{"compound": "HfTiZr6", "space_group": "Cmmm", "method": "r2SCAN", "calculated band gap [eV]": 0.0}
{"compound": "ordered Cd₀.₂₅Hg₀.₇₅S₀.₂₅Te₀.₇₅", "space_group": "Amm2, #38", "method": "GAM", "calculated band gap [eV]": 0.0}
{"compound": "AgAlSiTe4", "space_group": "I-4", "method": "HSE06", "calculated band gap [eV]": 1.9}
{"compound": "Cu₃SeS", "space_group": "R3, #146", "method": "HSE06", "calculated band gap [eV]": 0.0}
{"compound": "ZrTi2Se6", "space_group": "P-3m1", "method": "HSE12s", "remark": "doubtful", "calculated band gap [eV]": 0.4}
{"compound": "Ca₂AlTaO₆", "space_group": "Fm3̄m, #225", "method": "LDA", "calculated band gap [eV]": 3.5}
{"compound": "KCdSbCl₆", "space_group": "P312, #149", "system": "(0001)-plane biaxial strain: -1%", "method": "r2SCAN", "calculated band gap [eV]": 3.8}
{"compound": "BiGeTe₂", "space_group": "R3̄m, #166", "method": "HSE06", "calculated band gap [eV]": 0.0}
{"compound": "Co₃In₂B₂", "space_group": "Cmmm, #65", "method": "r2SCAN+rVV10", "calculated band gap [eV]": 0.0}
{"compound": "ordered Cs₀.₅Rb₀.₅CaP", "space_group": "P4mm, #99", "method": "PBE0", "calculated band gap [eV]": 2.9}
{"compound": "Mg₃TiRh₄", "space_group": "P4/mmm, #123", "method": "HSE06", "calculated band gap [eV]": 0.0}
{"compound": "La₆Al₂O", "space_group": "Fm3̄m, #225", "system": "-0.75% axial strain in the [110] direction", "method": "HSE06", "calculated band gap [eV]": 0.0}
{"compound": "ordered In₀.₂Ga₀.₈P₀.₂As₀.₈", "space_group": "R3m, #160", "system": "(0001)-plane biaxial strain: +1.5%", "method": "HSE06", "calculated band gap [eV]": 0.8}
{"compound": "sulfur", "space_group": "C2/m, #12", "method": "rVV10", "calculated band gap [eV]": 0.5, "experiment": "S (Fddd): band gap = 2.5 eV"}
{"compound": "FrAgHgS₂", "space_group": "I4̄m2, #119", "method": "PBEsol+SOC", "calculated band gap [eV]": 0.2}
{"compound": "tetragonal YNbO4", "space_group": "I41/a", "system": "+1.5% uniaxial strain along [001], other dimensions held", "method": "mTASK", "calculated band gap [eV]": 5.2, "experiment": "unstrained YNbO4 (C2/c): optical gap = 4.4 eV (luminescence excitation spectrum)"}
{"compound": "Ti₁₀CdIn", "space_group": "C2/m, #12", "method": "optPBE-vdW", "calculated band gap [eV]": 0.0}
{"compound": "MgCdSi2Sb3As", "space_group": "P1", "method": "HSE06", "calculated band gap [eV]": 1.3}
{"compound": "PdNi₂AgCu₂", "space_group": "Cmmm, #65", "method": "HSE06", "calculated band gap [eV]": 0.0}
{"compound": "ordered InSi₀.₅Ge₀.₅O₃", "space_group": "P31m, #157", "method": "PBE0-1/3", "calculated band gap [eV]": 4.7}
{"compound": "PSe2S3F", "space_group": "P1", "method": "HISS", "calculated band gap [eV]": 2.1}
{"compound": "Co₂NiGa₃", "space_group": "P4/mmm, #123", "method": "AM05", "calculated band gap [eV]": 0.0}
{"compound": "GdYIr₃Ga", "space_group": "R3m, #160", "system": "P = 8 GPa", "method": "HSE06", "calculated band gap [eV]": 0.0}
{"compound": "V3Ta2NbC6", "space_group": "P-3m1", "method": "HSE12+SOC", "calculated band gap [eV]": 0.0}